DFT results

## HfTe8W [P422], biaxially strained by -2.25% in the (001) plane, cell otherwise fixed
DFT-PBE results
nearest-neighbor distance averaged over all atoms: 2.858 Å
shortest W–X distance (X in the first shell): 2.847 Å
maximum first-shell bond length around tungsten: 2.847 Å

## AsCCsY2 [P4mm], (001)-plane biaxial strain: +1%
PET-MAD-S 1.6 (machine-learned potential) results
V/N: 35.3 Å^3/atom

## AsAuClGa [I212121]
MACE-MPA-0 (machine-learned potential) results
V/N: 28.5 Å^3/atom

## ZnGeO2 [Cmc21]
SCAN results
remark: doubtful: it includes the strain energy of another functional's geometry
formation energy: -1.31 eV atom⁻¹

## O6PbSrTiZr [F-43m], (001)-plane biaxial strain: +3.6%
PET-OMat-S+D3(BJ) (machine-learned potential) results
V/N: 13.9 Å^3/atom

## Ba2GeTe3 [P-3m1]
DFT-PBE results
formation energy: -1.24 eV atom⁻¹

## AlGaP2 [Cm]
DFT-PBE results
remark: doubtful: it includes the strain energy of another functional's geometry
formation energy: -0.51 eV atom⁻¹

## Ga2InLuO6 [R3], biaxially strained by +1.6% in the (0001) plane, cell otherwise fixed
DFT-PBEsol results
calculated min. direct gap: 2.397 eV

## In2GaP2Sb [P3m1]
PET-OMAD-S (machine-learned potential) results
formation energy: -0.11 eV atom⁻¹

## Co2FeNi2Ru [Pm]
PET-OMat-S (machine-learned potential) results
V/N: 11.5 Å^3/atom

## As2CoFe [Pmn21], (001)-plane biaxial strain: -2.4%
DFT-PBEsol results
V/N: 12.5 Å^3/atom

## AsMg2RbS [I-4m2]
DFT-PBE results
formation energy: -0.80 eV atom⁻¹